{"compound": "amorphous InGaZnO4 quenched at 3 K/ps", "system": "O atom (neighbours Ga at 1.81 Å (which has 4 O), Zn at 2.01 Å (4 O), In at 2.13 Å (5 O); 2.88 Å from the defect) at an O vacancy (charge 0; the missing O was bonded to 1 In and 2 Ga; nearest metals Ga at 1.5 Å, Ga at 1.7 Å, In at 2.4 Å, In at 3.2 Å and Ga at 3.6 Å)", "method": "LAK on r²SCAN geometries", "remark": "such values missed their lab check; a learned potential made the glass", "¹⁷O quadrupole coupling constant (C_Q) [MHz]": 4.81, "EFG asymmetry parameter η": 0.09}
{"compound": "amorphous In-Ga-Zn-O (In:Ga:Zn = 3:1:1)", "system": "O atom (bonded to 1 In and 2 Ga; 3.20 Å from the defect) at an O vacancy holding two H (charge +2; as one H on metal and a hydroxyl; the missing O was bonded to 3 In and 1 Ga; nearest metals Ga at 1.7 Å, In at 2.3 Å, In at 2.6 Å, In at 2.9 Å and In at 3.3 Å)", "method": "LAK on r²SCAN geometries", "remark": "such values missed their lab check; a learned potential made the glass", "¹⁷O quadrupole coupling constant (C_Q) [MHz]": 4.59}
{"compound": "amorphous InGaO_x (In/Ga = 3/1)", "system": "O atom (bonded to 2 In and 1 Ga at 1.84 to 2.15 Å) (the lower in coupling of 2 such), no defects, quench #3", "method": "r²SCAN with semicore states", "remark": "such values missed their lab check; a learned potential made the glass", "¹⁷O quadrupole coupling constant (C_Q) [MHz]": 3.29}
{"compound": "amorphous In-Ga-Zn oxide (In:Ga:Zn = 1:1:2)", "system": "O atom (bonded to 1 Ga and 2 Zn; to 2 Ga and 1 Zn without the defect; 3.24 Å from the defect) at an O vacancy (charge +2; the missing O was bonded to 1 In, 1 Ga and 2 Zn; nearest metals Zn at 2.4 Å, In at 2.5 Å, Zn at 2.7 Å, Zn at 2.9 Å and Ga at 3.0 Å)", "method": "HSE06 on r²SCAN geometries", "remark": "such values missed their lab check; a learned potential made the glass; includes a lasting rearrangement of the glass", "¹⁷O quadrupole coupling constant (C_Q) [MHz]": 5.04}
{"compound": "amorphous In-Ga-Zn-O (In:Ga:Zn = 1:3:6)", "system": "O atom (bonded to 1 Ga and 3 Zn; 3.31 Å from the defect) at interstitial H (charge +1; as a hydroxyl; nearest metals Zn at 2.5 Å, Zn at 2.5 Å, Zn at 2.5 Å, In at 2.6 Å and Zn at 3.1 Å)", "method": "r²SCAN", "remark": "such values missed their lab check; a learned potential made the glass", "¹⁷O quadrupole coupling constant (C_Q) [MHz]": 3.30, "EFG asymmetry parameter η": 0.59}
{"compound": "amorphous In-Ga-Zn-O (In:Ga:Zn = 4:2:3)", "system": "O atom (bonded to 2 In and 1 Zn; 2.93 Å from the defect) at an O vacancy holding one H (charge -1; as H on metal; the missing O was bonded to 1 In, 1 Ga and 2 Zn; nearest metals Ga at 1.7 Å, Zn at 2.1 Å, In at 2.5 Å, Zn at 2.9 Å and Zn at 3.5 Å)", "method": "HSE06 on r²SCAN geometries", "remark": "such values missed their lab check; a learned potential made the glass; it may ionize in a larger cell; metals trap two of the electrons, and in HSE06 such forms are almost never as stable as charge +1", "¹⁷O quadrupole coupling constant (C_Q) [MHz]": 4.12}
{"compound": "amorphous In-Ga-Zn oxide (In:Ga:Zn = 1:1:4)", "system": "O atom (bonded to 1 In and 3 Zn; 3.78 Å from the defect) at interstitial H (charge -1; as a hydroxyl; nearest metals Zn at 2.3 Å, In at 2.6 Å, Ga at 2.7 Å, In at 2.8 Å and Ga at 2.8 Å)", "method": "r²SCAN", "remark": "such values missed their lab check; a learned potential made the glass; it may ionize in a larger cell; metals trap two of the electrons, and in HSE06 such forms are almost never as stable as charge +1", "¹⁷O quadrupole coupling constant (C_Q) [MHz]": 3.08, "EFG asymmetry parameter η": 0.34}
{"compound": "amorphous Ga2O3", "system": "O atom (bonded to 3 Ga; 3.96 Å from the defect) at interstitial H (charge +1; as a hydroxyl; nearest metals Ga at 2.4 Å, Ga at 2.5 Å, Ga at 3.0 Å, Ga at 3.3 Å and Ga at 3.4 Å)", "method": "HSE06 on r²SCAN geometries", "remark": "such values missed their lab check; a learned potential made the glass", "¹⁷O quadrupole coupling constant (C_Q) [MHz]": 5.61}